Computed values

The (110) surface of Nb₅CrMn₄ (No. 123) (6.4 Å thick layer) was studied in DFT-PBEsol, where its work function equals 4.57 eV. A Mo_Ti center in Ti₂Pt₉In (No. 123) (1/4 substitution) was studied in TM, where its DOS within ~0.4 eV of E_F equals 0.530 states/eV per atom, its spin polarization near the Fermi level equals 6.95 %, its total spin moment m_s of the cell equals 0.655 Bohr magnetons and its largest local spin magnetic moment μ_spin equals 0.468 Bohr magnetons. Within DFT-HSE06, a neutral Zn interstitial in La2PtZn3Ga4 (P-4m2) (30-atom cell) is found to have a DOS within ~0.4 eV of E_F of 0.289 states/eV per atom. A V_Ni (q = 0) center (next to 10 Co, 1 Ni and 1 Pd) in Co₁₁Pd₃Ni₂ (No. 6) (32-atom supercell) was studied in BEEF-vdW, where its DOS within ~0.4 eV of E_F equals 1.036 states/eV per atom, its spin polarization near the Fermi level equals -71.22 %, its total spin moment m_s of the cell equals 41.71 Bohr magnetons and its largest local spin magnetic moment μ_spin equals 1.854 Bohr magnetons. A C_S center (site 2 of 2) in HfZr₃S₆ (No. 12) (1/18 substitution) was studied in HISS (remark: doubtful: the cells may differ in a second way, such as a distortion that only some of them made, so their differences needn't come from the stated change), where its DOS within ~0.4 eV of E_F equals 0.283 states/eV per atom. Within DFT-PBEsol, a V_In (q = 0) center in Ba₅InSi₂ (No. 140) (32 atoms per supercell, pure elements as reference) is found to have a defect formation energy of 1.13 eV. Na₂TaNbO₆ (No. 146) was studied in DFT-PBEsol, where its ε_s equals 76.1. Within DFT-PBEsol, a Cd_Zn center in Mg₅Zn (No. 47) (1/12 substitution) is found to have a cell length a of 3.120 Å, a lattice constant b of 3.143 Å, a cell length c of 12.83 Å, an average bond length at the dopant site (12 nearest neighbors) of 2.988 Å and a relative change in volume per atom of 0.509 %. Within DFT-HSE06, a thin film exposing the (100) face of SnTe₅ (ca. 11 Å thick, outermost tellurium exchanged for selenium) is found to have a DOS within ~0.2 eV of E_F of 0.420 states/eV per atom. Within HSE12s, Pd₁₁SiIn₄ (No. 71) (middle dopant–dopant configuration) is found to have a DOS within ~0.4 eV of E_F of 0.268 states/eV per atom. A V_Pb (q = 0) center in Sc₂Pd₂Pb (No. 127) (30-atom supercell) was studied in DFT-r2SCAN, where its average outward displacement of the defect's nearest neighbors equals -0.005 Å and its maximum atomic displacement in the host lattice equals 0.034 Å. ZnScAlSnN₄ (No. 6) was studied in WC, where its effective mass of electrons equals 0.18 m_e.